Simulation summary

## In3BAl2Sb6 [Pmm2]
SevenNet-0 (machine-learned potential) results
bulk modulus B0: 43 GPa

## Sc3ZnN [Pm-3m]
DFT-LDA results
remark: without LO-TO splitting
highest optical phonon frequency at Γ: 504 cm^-1

## CrVCoSi [F-43m]
SevenNet-0 (machine-learned potential) results
atomic volume: 11.7 A^3/atom

## Fe5Ga [Cmmm], (001) biaxial strain, ε = -1.6%
DFT (PBEsol) results
atomic volume: 11.2 A^3/atom